* In2Ga4AsPSb4 in P3m1, superlattice with a 1 + 1 repeat: PBE+D3 formation energy -0.20 eV/atom
* WMoSe2S2 in P-6m2, 4 + 4 superlattice: PBE+D3(BJ) formation energy -0.80 eV/atom
* TaAlAg2 in Pccm, superlattice with a 2 + 2 repeat: PBE (remark: doubtful: it includes the strain energy of another functional's geometry) formation energy 0.11 eV/atom
* LaY2AlO6 in R3: PBE (remark: doubtful: it includes the strain energy of another functional's geometry) formation energy -3.22 eV/atom
* TiNbSiGe in Pmm2: RPBE (remark: doubtful: it includes the strain energy of another functional's geometry) formation energy -0.34 eV/atom
* MgZnTe2 in P3m1: PBE+D3(BJ) (remark: doubtful: it includes the strain energy of another functional's geometry) formation energy -0.56 eV/atom
* Ta2Nb2CN2 in I-4m2, superlattice with a 1 + 1 repeat: rSCAN (remark: doubtful: it includes the strain energy of another functional's geometry) formation energy -0.98 eV/atom
* ordered CuTa0.5Nb0.5O3 in R-3, superlattice with a 1 + 1 repeat: LDA formation energy -2.31 eV/atom
* double perovskite barium manganese tungstate: PBEsol formation energy -2.53 eV/atom
* GeSSe in P3m1: PBEsol+D3(BJ) formation energy -0.28 eV/atom
* NaMgSb in P4/nmm: PBE (remark: doubtful: it includes the strain energy of another functional's geometry) formation energy -0.52 eV/atom
* ZrN in P63/mmc: MACE-MPA-0 (machine-learned potential) formation energy -1.69 eV/atom; vs measured: ZrN (fcc metal lattice, Fm-3m): formation enthalpy -365.3 kJ/mol (298 K)